DFT results

## Ta2O6(NO) [#99]
r²SCAN+rVV10 results
maximum atomic magnetic moment μ_max: 0.20 μ_B
μ_0M_s: 0.09 T
magnitude of the spin polarisation P at the Fermi energy: 98 %
E(lowest non-FM order) − E(FM): 7 meV per magnetic atom

## Ni3BiN [#129]
r²SCAN+rVV10 results
remark: the magnetic order is undecided
maximum atomic magnetic moment μ_max: 0.14 μ_B
μ_0M_s: 0.02 T
magnitude of the spin polarisation P at the Fermi energy: 19 %
E(lowest non-FM order) − E(FM): 1 meV per magnetic atom

## Ta2CoB2 [#71]
r2SCAN results
maximum atomic magnetic moment μ_max: 0.66 μ_B
μ_0M_s: 0.00 T
magnitude of the spin polarisation P at the Fermi energy: 0.00 %
E(lowest non-FM order) − E(FM): -12 meV per magnetic atom

## TbMo2Fe10 [#71]
r2SCAN results
remark: 4f moments left out
maximum atomic magnetic moment μ_max: 2.94 μ_B
μ_0M_s: 1.52 T
magnitude of the spin polarisation P at the Fermi energy: 31 %
E(lowest non-FM order) − E(FM): 114 meV per magnetic atom
measured: TbMo2Fe10 (ThMn12 type, I4/mmm): saturation moment per atom 0.377 μB (4.2 K)

## Y4Co18NiOs [#44]
r2SCAN results
maximum atomic magnetic moment μ_max: 1.95 μ_B
μ_0M_s: 1.07 T
magnitude of the spin polarisation P at the Fermi energy: 66 %
E(lowest non-FM order) − E(FM): 50 meV per magnetic atom

## CoSnWO6 [#60]
r²SCAN+U+rVV10 results
remark: the magnetic order is undecided
maximum atomic magnetic moment μ_max: 2.56 μ_B
μ_0M_s: 0.35 T
E(lowest non-FM order) − E(FM): -1 meV per magnetic atom

## CaMn3O4 [#186]
r2SCAN results
maximum atomic magnetic moment μ_max: 3.91 μ_B
μ_0M_s: 0.00 T
E(lowest non-FM order) − E(FM): -152 meV per magnetic atom

## BaCr2SnS5 [P-1]
r2SCAN results
remark: the magnetic order is undecided
maximum atomic magnetic moment μ_max: 2.78 μ_B
μ_0M_s: 0.33 T
E(lowest non-FM order) − E(FM): 1 meV per magnetic atom

## Sr6CoRuSi [#63]
r2SCAN results
maximum atomic magnetic moment μ_max: 1.85 μ_B
μ_0M_s: 0.00 T
magnitude of the spin polarisation P at the Fermi energy: 0.00 %
E(lowest non-FM order) − E(FM): -27 meV per magnetic atom

## NiIrCl5 [#15]
r²SCAN+U+rVV10 results
remark: the magnetic order is undecided
maximum atomic magnetic moment μ_max: 1.67 μ_B
μ_0M_s: 0.16 T
E(lowest non-FM order) − E(FM): 0.0 meV per magnetic atom

## BaCo2NbN3 [#11]
r2SCAN results
remark: the magnetic order is undecided
maximum atomic magnetic moment μ_max: 1.85 μ_B
μ_0M_s: 0.45 T
magnitude of the spin polarisation P at the Fermi energy: 37 %
E(lowest non-FM order) − E(FM): 0.0 meV per magnetic atom

## Al2RhO5 [#14]
r2SCAN results
remark: the magnetic order is undecided
maximum atomic magnetic moment μ_max: 0.42 μ_B
μ_0M_s: 0.16 T
magnitude of the spin polarisation P at the Fermi energy: 91 %
E(lowest non-FM order) − E(FM): -0.2 meV per magnetic atom

## NbSbSe4 [#143]
r²SCAN+rVV10 results
remark: the magnetic order is undecided
maximum atomic magnetic moment μ_max: 0.54 μ_B
μ_0M_s: 0.07 T
magnitude of the spin polarisation P at the Fermi energy: 59 %
E(lowest non-FM order) − E(FM): 0.0 meV per magnetic atom

## Sc2Nb3Mn9Al [#74]
PBEsol results
remark: the magnetic order is undecided
maximum atomic magnetic moment μ_max: 0.53 μ_B
μ_0M_s: 0.15 T
magnitude of the spin polarisation P at the Fermi energy: 10 %
E(lowest non-FM order) − E(FM): 1 meV per magnetic atom

## ordered Co2Ge0.5Si0.5 [#55]
r2SCAN results
maximum atomic magnetic moment μ_max: 1.95 μ_B
μ_0M_s: 0.76 T
magnitude of the spin polarisation P at the Fermi energy: 24 %
E(lowest non-FM order) − E(FM): 22 meV per magnetic atom

## Bi2Mo2O7 [#9]
r²SCAN+U results
maximum atomic magnetic moment μ_max: 1.11 μ_B
μ_0M_s: 0.31 T
E(lowest non-FM order) − E(FM): 7 meV per magnetic atom